Simulation summary

Rb2ReI4Br2 (space group C2/m) | HSE06 | calculated energy band gap 2.27 eV